DFT results

| Compound | Space group | Case | Method | Remark | Result |
|---|---|---|---|---|---|
| low-density a-InGaZnO$_4$ model with ρ = 4.75 g·cm⁻³ | - | O atom (bonded to 2 In and 1 Ga; 3.66 Å from the defect) at an O vacancy holding one H (charge -1; as H on metal; the missing O was bonded to 1 In, 1 Ga and 1 Zn; nearest metals In at 2.0 Å, Zn at 2.0 Å, Ga at 2.0 Å, Ga at 3.0 Å and Zn at 3.7 Å) | r2SCAN meta-GGA | not checked against measurements; a learned potential made the glass; it may ionize in a larger cell; metals trap two of the electrons, and in HSE06 such forms are almost never as stable as charge +1; without the cell's charged background, about 0.2 eV higher per unit of positive charge; with the core hole its sign may differ | initial-state contribution to the O 1s binding energy shift from the average over O atoms in the defect-free film -0.16 eV; change in the atom's initial-state O 1s binding energy on introducing the defect -0.37 eV |
| BCl$_3$ on bare beta-Ga$_2$O$_3$(010) | - | coverage 0.73 per nm², intact | ωB97M-V//r2SCAN+rVV10 | not checked against measurements; the surface is metastable, as it has a lower form; at best metastable, as a reacted form is lower in r2SCAN+rVV10 | adsorption energy (negative if bound) -2.47 eV |
| single Cr atom on freestanding pristine monolayer 1H-WSe$_2$ | - | - | HSE06+rVV10 on r2SCAN+rVV10 geometries | the same calculation in r2SCAN+rVV10 missed its lab check | maximum binding energy over all sites, relative to the free atom (positive = bound) 0.75 eV; transition-state energy for penetration relative to the free atom 2.10 eV |
| previously adsorbate-free (110) face of rutile-structure TiO$_2$ in which 2 fluorine atoms take the place of each of 7.8 oxygen atoms per nm² | - | reaction O(surface) + 2 HF(g) → 2 F(surface) + H2O(g), 1.15 nm² cell | r2SCAN+rVV10 | not checked against measurements; a rebuilt layer, which a real surface needn't reach; sensitive to the slab's thickness | average reaction energy from zero to this coverage -1.42 eV; avg. reaction energy, initial coverage 5.2 nm⁻², final coverage as stated -1.14 eV |
| isolated neutral S–Ti atom pair | - | lowest electronic state found, positive if the Ti end is positive | scalar-relativistic r2SCAN | - | dipole moment function μ(R) at R = 1 Å 1.70 D; dipole moment function μ(R) at R = 1.1 Å 1.28 D; dipole moment function μ(R) at R = 1.2 Å -0.17 D; dipole moment function μ(R) at R = 1.3 Å 0.62 D; dipole moment function μ(R) at R = 1.4 Å 1.61 D; dipole moment function μ(R) at R = 1.5 Å 2.28 D |
| a-Al$_2$O$_3$ with a surface OH coverage of 7.2 per nm² | - | bis(cyclopentadienyl)dihydridomolybdenum adsorbed on a full inhibitor layer of acetylacetone (enol) (bound by Hacac + OH* → C5H7O2* + H2O; 3.6 per nm²), less one molecule per cell,, 1.11 nm² cell, gas at 10 Pa | transition-state theory on HSE06-D3(BJ)//r2SCAN+rVV10 | not checked against measurements; one patch of a glass that a learned potential made; the slab has a lower form; with estimated vibrations | common logarithm of the fraction of sites occupied by the intact molecule at equilibrium at 250 °C, disregarding reactions -7.2 |
| dissociative attachment process e + MoO$_2$F → O⁻ + MoOF in the gas phase | - | - | CCSD(T)//ωB97X-D3(BJ) | not checked against measurements; some of this molecule's thresholds have a large triples correction | minimum energy thermochemically required for the reaction at 0 K 4.94 eV |
| gaseous Ta(NtBu)H⁻ | - | doublet, anion of: (tert-butylimido)hydridotantalum | ωB97X-D3(BJ) | - | Hirshfeld charge on Ta -0.20 e; Hirshfeld charge q(NtBu) -0.54 e; Hirshfeld charge on the terminal H atom bonded to the central Ta -0.25 e; Ta Hirshfeld spin population 1.01; Hirshfeld spin population summed over the atoms of the tert-butylimido (NtBu) ligand -0.02; Hirshfeld spin on the terminal H bound directly to the central Ta 0.01 |
| a-InGaZnO (In:Ga:Zn = 3:2:1) with one O atom replaced by N | - | at an O site originally bonded to Ga at 1.87 Å, Zn at 2.04 Å, Zn at 2.09 Å, In at 2.10 Å | r2SCAN meta-GGA | a learned potential made the glass; not checked against measurements, and a related check on crystals missed; a single hole may be bound too weakly; one site in one model; includes a lasting rearrangement of the glass | E$_{CBM}$ - E(+1/0) 1.03 eV; E(+1/0) - E$_{VBM}$ 0.38 eV |
| the product complex of the gas-phase ligand exchange ReCl5 + AlH3 → ReHCl4 + AlH2Cl | - | triplet | PBE0-D3(BJ)//ωB97X-D3(BJ) | not checked against measurements; strong spin-orbit coupling is left out | relative enthalpy at 298 K (vs. separated reactants) -281.5 kJ/mol |
| (111) surface of iridium with 25% of its fcc hollows occupied by oxygen in a 2×2 superstructure | - | Cl atom (in AlCl2; bonded to Al, and to Ir of the surface) of reacted AlMeCl2 (split into AlCl2 (on Ir and O) and CH3 (on O)), coverage 0.98 per nm² | PBEsol ΔSCF on r2SCAN+rVV10 geometries | its lab check passed, but had no case like this; other products may be lower | binding energy E$_b$ of the chlorine 2p3/2 level with respect to the Fermi energy after calibration to one experimental line 198.50 eV |
| SiO$_2$/4H-SiC (polar faces) | - | O atom (bonded to 1 C at 1.45 Å and 1 Si at 1.62 Å with an angle of 126°; 0.6 Å into the amorphous SiO2 from the interface at the C face (000-1) of 4H-SiC) in a stack | HSE06 hybrid DFT | one small model of the interface | net charge on O from ground-state IAO population analysis -0.67 e |
| gas-phase ion-pair formation e⁻ + BH2(SMe) → BH(SMe)⁺ + H⁻ + e⁻ | - | - | ωB97M-V//ωB97X-D3(BJ) | not checked against measurements | minimum energy thermochemically required for the reaction at 0 K 10.71 eV |
| amorphous 10:1:1 indium-gallium-zinc oxide | - | In atom (neighbours O at 2.04, 2.08, 2.19, 2.21 and 2.23 Å; nearest metal Ga at 3.11 Å; 4.12 Å from the defect) at interstitial H (charge 0; as H on metal; nearest metals Zn at 1.7 Å, In at 2.2 Å, In at 2.8 Å, In at 3.0 Å and Ga at 3.2 Å) | LAK on r2SCAN geometries | a learned potential made the glass; the structure isn't a minimum in HSE06; the isotropic part lacks core polarization; this form is never the stable one in HSE06 | isotropic ¹¹⁵In HFCC -80.0 MHz; smallest-magnitude principal value of the ¹¹⁵In hyperfine tensor -73.9 MHz; intermediate-magnitude principal value of the ¹¹⁵In hyperfine tensor -81.9 MHz; strongest principal hyperfine coupling to the indium-115 nucleus -84.2 MHz |
| gaseous RhCp(NH3) | - | name: ammine(cyclopentadienyl)rhodium | ωB97X-D3(BJ) | - | shortest Rh–C bond length (central atom to ligand) 2.213 Å; max. central atom-ligand distance d(Rh-C) 2.331 Å; distance between Rh and N 2.197 Å; Cp(centroid)–Rh–N 147 degrees |
| TiO$_2$ in the anatase structure with Ti-site substitution of 4 Te per 8 f.u. | - | one quasi-random cell, stress-free, space group P1, the ideal anatase cell's axes a ≤ b, single domain at 0 K and fixed strain | DFT (PBEsol) | the same calculation in r2SCAN+rVV10 missed its lab check; the anatase cell is partly reconstructed; functionals give different forms of the anatase cell; the cell is polar, so this may be a frozen ferroelectric's response | directionally averaged static relative permittivity ε$_r$ 31.6; ε$_s$ along a 27.6; static permittivity in the b direction 29.4; static permittivity ε$_c$ 37.7 |
| clean Si(001)-2×1, with its top two layers of Ge | - | reaction GeH4(g) → GeH3* + H* (dissociative adsorption) at the two atoms of one dimer (bare Ge and bare Ge), 2.36 nm² cell | r2SCAN+rVV10 | not checked against measurements | pre-reaction adsorption energy, negative when bound -0.38 eV; reaction energy with the separated reactants as the zero of energy, to the product -1.66 eV |
| SiCl$_3$* → SiCl$_2$* + Cl* on Rh(211) | - | - | r2SCAN+rVV10//rev-vdW-DF2 | the same calculation in rev-vdW-DF2 missed its lab check; no saddle was found on the path; the slab's lower magnetic state isn't used | maximum energy along the proposed reaction path, relative to the adsorbed reactant 0.15 eV |
| gas-phase dissociative electron attachment e⁻ + IrMeCl3 → IrCl3⁻ + CH3 | - | - | B2GP-PLYP-D3(BJ)//ωB97X-D3(BJ) | not checked against measurements; a ground state's spin is unsure | minimum energy thermochemically required for the reaction at 0 K -1.02 eV |
| the gas-phase dissociative electron attachment e⁻ + C2H3 → C2H2 + H⁻ | - | parent molecule: vinyl radical | r2SCAN-D4//ωB97X-D3(BJ) | not checked against measurements | minimum energy thermochemically required for the reaction at 0 K 1.13 eV |
| gaseous SiI3N(C(CH3)(NCH3))(CH3) | - | - | PBE0-D3(BJ) | - | r(C–H) 1.09 Å; shortest carbon-nitrogen distance 1.300 Å; maximum C-N bond length 1.44 Å; C-C distance 1.48 Å; r(Si–N) 1.80 Å; shortest silicon-iodine distance 2.480 Å |
| P42/nmc tetragonal ZrO$_2$, Cr on 6.25% of cation sites, compensating O vacancies on 1.56% of O sites | - | stress-free, one quasi-random Zr30Cr2O63 cell | DFT (PBEsol) | not checked against measurements | tr(ε$_∞$)/3 5.62 |
| wurtzite Al$_{0.67}$Sc$_{0.33}$N alloyed with Ca at 2.08% of the metal sites and O at 2.08% of the non-metal sites | - | stress-free, one quasi-random Al31Sc16CaN47O cell | r2SCAN+rVV10 | this method missed its lab check | thickness-extensional coupling factor squared, k_t² 24.0 % |
| 3C-silicon carbide | - | carbon divacancy (V$_\text{C}$–V$_\text{C}$), 3C polytype, charge +1, spin 1/2, about Cs symmetry, nucleus: C with 4 Si at 1.87 to 1.90 Å, 1.87 Å from the atom with the most spin, mean of 2 alike, the lower in isotropic coupling's size of 2 such | r2SCAN on HSE06 geometries | in a test radical the isotropic part was over 25% off the all-electron value | isotropic HFCC for ¹³C 13.0 MHz; b(¹³C) (where A∥ = a + 2b) 2.07 MHz |
| amorphous gallium-zinc oxide (1:2 Ga:Zn) | - | O atom (bonded to 1 Ga and 2 Zn at 1.82 to 1.93 Å), defect-free, quenched sample 2 | LAK on r2SCAN geometries | such values missed their lab check; a learned potential made the glass; the sign means little, as η is near 1 | ¹⁷O C_Q -4.17 MHz |
| one As-for-Si substitution 1.4 Å deep in NiSi$_2$(111) with Si termination | - | - | RPBE on rescaled rev-vdW-DF2 geometries | the same calculation in rev-vdW-DF2 missed its lab check on pure metals | formation energy of substitutional As at the Si site relative to AsH$_3$(g) − 3/2 H$_2$(g) and Si(s) 0.66 eV; energy of segregation from the corresponding site 4.6 Å deep to this site (negative if favorable) 0.20 eV |
| Zr2Ni2Sn | P4/mbm | r2SCAN structure | LAK | - | a-axis ρ₀λ figure of merit in the constant-mean-free-path approximation 39.9 ×10⁻¹⁶ Ω m²; resistivity–mean free path product for transport along c, constant-λ approximation 7.95 ×10⁻¹⁶ Ω m²; product of bulk resistivity and electron mean free path ρ$_{0λ}$ (constant λ, conductivity averaged over directions) 17.1 ×10⁻¹⁶ Ω m² |
| Ta$_2$O$_5$ (amorphous) | - | reaction Ta-O + H2 → Ta-H + H-O of one molecule with one Ta-O bond, at one 1.92 Å bond picked for a low transition state, with the attacked Ta bonded to 5 O, and the leaving O to 2 Ta at an angle of 132° to the bond, before the molecule comes | r2SCAN+rVV10 | a learned potential made the glass | Bader charge on the attacked Ta atom 2.96 e; QTAIM charge of the leaving O atom -1.17 e |
| the reaction WOF3* → WF3* + O* on Si-terminated tetragonal WSi2(112) | - | - | harmonic transition-state theory on rev-vdW-DF2 | this method missed its lab check on barriers; a much lower path may exist | log10 of the forward rate constant in s⁻¹ at 200 °C -2.2; log10 of the forward rate constant in s⁻¹ at 300 °C 0.4; log10 of the forward rate constant in s⁻¹ at 400 °C 2.2 |
| acetylacetone (enol) adsorbed on bare Pt(111) | - | coverage 0.94 per nm², intact | r2SCAN+rVV10 | this method missed its lab check | adsorption energy (negative if bound) -1.53 eV |
| the gas-phase dissociative ionization e⁻ + ZnMe(OiPr) → Zn(OiPr) + CH3⁺ + 2 e⁻ | - | - | CCSD(T)//ωB97X-D3(BJ) | not checked against measurements | minimum energy thermochemically required for the reaction at 0 K 13.09 eV |
| gaseous MnCp(C2Me2)(CO)2 | - | C2Me2: 2-butyne | ωB97M-V//PBE0-D3(BJ) | - | ground-state 2S+1 1 |